Simulation summary

Crystal & Case & Method & Remark & Bond distance of the new N–Cu bond in the final state [Å] \\
\hline
CuCl(110) facet & ligand transfer Cl* + Hdmae → dmae* + HCl (dmae = 2-dimethylaminoethoxide), which hands dmae to a top Cu atom (originally bonded to 3 Cl), 1.60 nm² surface cell & r²SCAN+rVV10 & the product has a lower form; the whole slab distorted, so it may not be the real surface & 2.00 \\